crystal  case  method  remark  ⁷¹Ga QCC (C_Q) [MHz]  EFG asymmetry parameter η
low-density a-InGaZnO4 (ρ = 4.75 g/cm³)  Ga atom (bonded to 4 O; 3.46 Å from the defect) at an O vacancy (charge +2; the missing O was bonded to 1 In, 1 Ga and 1 Zn; nearest metals Zn at 1.9 Å, In at 2.2 Å, Ga at 2.5 Å, Ga at 3.2 Å and Ga at 3.3 Å)  r2SCAN meta-GGA  such values missed their lab check; a learned potential made the glass  22.3  0.55